DFT results

When the etch step *RuF4 + *F → RuF5(g) (the Ru is an adatom, and takes F from the terrace) on Ru(0001) with a terrace F density of 1.0 per nm² (1.01 nm² slab cell) is calculated with r2SCAN+rVV10 (remark: other bonds change too), the ZPVE correction to the reaction barrier is 0.01 eV.
We ran r2SCAN+rVV10 on the etch step (*O)3Si(OH) + HF(g) + MeOH(g) → (*O)3SiF + CH3OH(g) + H2O(g) (HF replacing OH, with MeOH as the proton's relay) on a-SiO2 with 4.1 OH/nm² (Si site with initial Si–O bond lengths of 1.59, 1.61, 1.64 and 1.65 Å, cell area 1.45 nm²) (remark: one patch of a glass that a learned potential made; one site of one small amorphous model; the surface is metastable, as it has a lower form) and found that its zero-point correction to the activation barrier from the adsorbed state is 0.01 eV, its ΔZPE of the transition state relative to the separated reactants is 0.15 eV, its ZPE correction to the co-adsorption energy of the two molecules in the pre-reaction state is 0.14 eV and its ZPVE correction to ΔE_rxn (separated products relative to separated reactants) is 0.00 eV.
When the etch step (*Ge)(*Si)(*SiCl)GeCl + HCl(g) → (*Ge)(*Si)GeCl2 + *SiHCl (HCl breaking the Ge-Si dimer bond) on Si0.5Ge0.5(100)-(2×1), with one Cl on each dimer atom (at the Ge that starts bonded to Cl at 2.16, Si at 2.41, Si at 2.47 and Ge at 2.44 Å, whose 2.47 Å bond breaks, 1.22 nm² cell) is calculated with r2SCAN+rVV10 (remark: one random arrangement of the alloy), the ZPE correction to the activation energy from the adsorbed state is -0.09 eV, the ΔZPE (separated reactants → TS) is -0.06 eV, the ΔZPE_ads (before reaction) is 0.03 eV and the zero-point vibrational energy (ZPVE) contribution to the reaction energy from isolated reactants to product is 0.07 eV.
We ran r2SCAN+rVV10 on the reaction HfCl4 → HfCl3* + Cl* (dissociative adsorption) on adsorbate-free monoclinic HfO2(-111) (in-plane supercell area 1.31 nm²) and found that its zero-point energy correction to the activation energy from the adsorbed state is 0.00 eV, its ZPE(TS) − ZPE(separated reactants) is 0.03 eV, its ΔE_ZPE of adsorption, prior to reaction is 0.03 eV and its zero-point correction to ΔE_rxn, from the separated reactants to the product is 0.04 eV.
We ran r2SCAN+rVV10 on the reaction In(CH3)3(g) + H* → In(CH3)2* + CH4(g) (exchange with a surface group; the molecule's C atom bonds to the surface group's H atom, and the rest of the molecule stays on the surface) at a surface N adatom on H-terminated InN(0001)-(2×2) with N adatoms (in-plane supercell area 1.30 nm²) and found that its zero-point energy correction to the activation energy from the adsorbed state is -0.09 eV, its ZPE(TS) − ZPE(separated reactants) is -0.09 eV, its ΔE_ZPE of adsorption, prior to reaction is 0.00 eV and its ZPE(separated products) − ZPE(separated reactants) is 0.00 eV.
When the reaction GeH4(g) → GeH3* + H* (dissociative adsorption; GeH3 goes to the Sn atom and H to the Ge atom) at the two atoms of one dimer (bare Ge and bare Sn) on clean Ge(001)-(2×1) (in-plane supercell area 2.56 nm²) is calculated with r2SCAN+rVV10 (remark: the saddle covers only part of the step), the zero-point energy correction to the activation energy from the adsorbed state is -0.05 eV and the ZPE(TS) − ZPE(separated reactants) is -0.03 eV.
We ran r2SCAN+rVV10 on the reaction NH3(g) → NH2* + H* (dissociative adsorption; NH2 goes to the Si adatom and H to the Si rest atom) at an adatom and the nearest rest atom (bare Si and bare Si) on clean Si(111)-2×2 with adatoms (A_cell = 1.54 nm²) (remark: the surface has already gained unpaired spins) and found that its zero-point energy correction to the activation barrier from the adsorbed state is -0.19 eV and its ΔE_ZPE for reactant adsorption before reaction is 0.14 eV.
We ran r2SCAN+rVV10 on the reaction Ga(CH3)2* → GaCH3* + CH3* (decomposition of an adsorbed fragment; the group's CH3 moves to a surface Ga atom that is two bonds from its site, and its Ga atom bonds to a surface As atom that is bonded to its site) at a threefold atom at the trench's edge and the dimer atom that it bears (Ga-CH3 and As-Ga(CH3)2) on β2(2×4) GaAs (001) slab with an otherwise bare surface (in-plane supercell area 2.55 nm²) (remark: the surface rearranged as it relaxed) and found that its ZPE correction to Ea is -0.03 eV and its zero-point energy correction to the reaction energy is 0.00 eV.